Calculated properties

With DFT (PBEsol), we obtain for the AlP (001) surface [P4₂/mnm] (3.9 Å film) an ionization potential of 5.98 eV.
Calculations on the Rh₃GeBi₂ (100) surface [Cmc2₁] (17.4 Å film) with HISS yield a calculated band gap of 0.00 eV.
Calculations on Pb substituting for In in HInO2 [P213] (1 in 8) with HISS yield a calculated gap between filled and empty levels of 0.788 eV, a net spin moment of the cell of 1 μB and a largest spin moment on one atom of 0.231 μB.
With HSE06 hybrid DFT, we obtain for MgPb₂SSe₂ [Imm2] a calculated smallest direct gap of 1.683 eV.
With DFT (PBEsol), we obtain for the Co₂V₂O₇ (010) surface [C2/m] (8.5 Å film) a net moment of 0.55 μB per atom.
Calculations on ZnTa₂N₄ [Fd-3m] with mBEEF yield a hole mass (harmonic mean over directions) of 0.315 m_e.
Calculations on a (001) thin film of NbNi₂ (about 11 Å thick (on the ordered crystal's own axes), with W for the outermost Nb) with r2SCAN meta-GGA yield a work function of 5.03 eV.
Calculations on a neutral Se vacancy in MoSSe [Pmma] (24-atom cell, from the pure elements) with r²SCAN+D3(BJ) yield a defect formation energy of 3.16 eV.